{"formula": "Hf2NiGa3(10-11)", "sg": "R-3m", "case": "nonmagnetic calculation", "xc": "DFT-PBEsol", "surface energy γ [J/m^2]": 1.76}
{"formula": "BaLaO", "sg": "P4/nmm", "case": "(102) surface", "xc": "r2SCAN+rVV10", "surface energy γ [J/m^2]": 0.52}
{"formula": "orthorhombic strontium cerate(010)", "xc": "DFT-r2SCAN", "surface energy γ [J/m^2]": 0.92}
{"formula": "pseudobrookite ferric titanate(100)", "xc": "r2SCAN+U", "surface energy γ [J/m^2]": 1.03}
{"formula": "RbBiTe2", "sg": "R-3m", "case": "(10-17) surface", "xc": "r2SCAN+rVV10", "surface energy γ [J/m^2]": 0.35}
{"formula": "W2Mo3Si3(101)", "sg": "Ibam", "xc": "DFT-r2SCAN", "surface energy γ [J/m^2]": 2.42}
{"formula": "Ca2AuN(001)", "sg": "Cmcm", "xc": "DFT-r2SCAN", "surface energy γ [J/m^2]": 0.67}
{"formula": "BiSbSe3(301)", "sg": "Pnma", "xc": "r2SCAN+rVV10", "surface energy γ [J/m^2]": 0.31}
{"formula": "Ba3Sn2(001)", "sg": "P4/mbm", "xc": "r2SCAN+rVV10", "surface energy γ [J/m^2]": 0.66}
{"formula": "cadmium hafnate (CdHfO3)", "sg": "R-3", "case": "(10-17) face", "xc": "DFT-r2SCAN", "surface energy γ [J/m^2]": 0.92}
{"formula": "InSb3Se6(10-17)", "sg": "R3m", "xc": "r2SCAN+rVV10", "surface energy γ [J/m^2]": 0.41}
{"formula": "KSnAs(11-20)", "sg": "P6_3mc", "xc": "r2SCAN+rVV10", "surface energy γ [J/m^2]": 0.62}